Computed values

| compound | symmetry | case | functional | remark | result |
|---|---|---|---|---|---|
| TaRhNiCu(100) | I-4m2, No. 119 | 3.8-Å-thick slab | HSE12s | - | density of states within about 0.2 eV of the Fermi energy 0.672 states/eV per atom |
| Pd7Ag2 | - | (10-11)-oriented slab, ~11 Å thick ({311} of the parent cubic lattice), outermost Ag replaced by Cd | r²SCAN | - | density of states within about 0.2 eV of the Fermi energy 1.234 states/eV per atom |
| Nb4BSi(101) | P4/mcc, No. 124 | 5.7-Å-thick slab | r²SCAN | - | density of states within about 0.2 eV of the Fermi energy 0.782 states/eV per atom |
| BaCu2Sb2 | P4/nmm, No. 129 | - | HISS | - | density of states within about 0.2 eV of the Fermi energy 0.277 states/eV per atom |
| HfTaS2Se2 | C2/m, No. 12 | isolated sheet, 1 ML | LDA | - | density of states within about 0.2 eV of the Fermi energy 0.397 states/eV per atom |
| MgZrRh | P4/nmm | (100) surface, 16.2 Å film | LDA | - | density of states within about 0.2 eV of the Fermi energy 0.666 states/eV per atom |
| Zr3In2Al(110) | P4/mmm, No. 123 | 4.4-Å-thick slab | GGA-PBEsol | - | density of states within about 0.2 eV of the Fermi energy 1.991 states/eV per atom |
| Mg3Y4Ru2(110) | P2/m, No. 10 | 6.8-Å-thick slab | GGA-PBEsol | - | density of states within about 0.2 eV of the Fermi energy 0.745 states/eV per atom |
| Ca2Zn3Al | P63/mmc | (10-10) surface, 9.6 Å film | r²SCAN | - | density of states within about 0.2 eV of the Fermi energy 0.367 states/eV per atom |
| Ti4GaGeN2 | P-6m2, No. 187 | - | r²SCAN | - | density of states within about 0.2 eV of the Fermi energy 0.466 states/eV per atom |
| Mg4Pt2GaGe | - | (11-20)-oriented slab, ≈11-Å-thick layer with the outermost Mg substituted by Hg, indices in the ordered crystal's lattice basis | vdW-DF3-opt1 | doubtful | density of states within about 0.2 eV of the Fermi energy 0.342 states/eV per atom |
| Zr2Ti3RuN6(010) | C2/m, No. 12 | 4.6-Å-thick slab | r2SCAN+D3(BJ) | - | density of states within about 0.2 eV of the Fermi energy 0.732 states/eV per atom |
| HgTl | - | (110) film, about 11 Å thick | HSE03 | doubtful | density of states within about 0.2 eV of the Fermi energy 0.426 states/eV per atom |
| NbNiSn(110) | F-43m, No. 216 | 8.4-Å-thick slab | r²SCAN | doubtful | density of states within about 0.2 eV of the Fermi energy 0.460 states/eV per atom |
| CaLa2Te3 | - | (10-10)-oriented slab, ~12 Å thick ({211} of the parent cubic lattice), outermost La replaced by Lu | GGA-PBEsol | - | density of states within about 0.2 eV of the Fermi energy 0.681 states/eV per atom |
| Ta5Mo2 | R-3m, No. 166 | - | LDA | - | density of states within about 0.2 eV of the Fermi energy 0.980 states/eV per atom |
| BaPdSi3(100) | I4mm, No. 107 | 8.7-Å-thick slab | r²SCAN | doubtful | density of states within about 0.2 eV of the Fermi energy 0.365 states/eV per atom |
| Ru3Pt2Ni | P3m1, No. 156 | - | HSE | - | density of states within about 0.2 eV of the Fermi energy 0.822 states/eV per atom |
| Ca3InGa | - | (001)-oriented slab, approximately 8 Å in thickness, {110}-oriented in the parent tetragonal frame, yttrium in place of the outermost calcium | MS-B86bl | doubtful | density of states within about 0.2 eV of the Fermi energy 0.914 states/eV per atom |
| In2Sb2S3Te3 | Pm, No. 6 | isolated sheet, 2-layer stack | rev-vdW-DF2 | - | density of states within about 0.2 eV of the Fermi energy 0.245 states/eV per atom |
| PtAuSn4 | P4/mmm | (101) surface, 3.8 Å film | r²SCAN | doubtful | density of states within about 0.2 eV of the Fermi energy 0.584 states/eV per atom |
| CrRh3 | Pm-3m, No. 221 | - | SCAN+rVV10 | - | density of states within about 0.2 eV of the Fermi energy 0.890 states/eV per atom; avg. Fermi velocity v_F 5.285 10⁵ m/s; degree of spin polarisation around E_F 24.27 %; maximum site-projected spin moment 2.587 Bohr magnetons |
| Mg2GaGe | P2_1/m, No. 11 | - | SOGGA | - | density of states within about 0.2 eV of the Fermi energy 0.235 states/eV per atom |
| NbMo2 | I4/mmm | (001) surface, 19.1 Å film | r2SCAN+SOC | - | density of states within about 0.2 eV of the Fermi energy 0.988 states/eV per atom |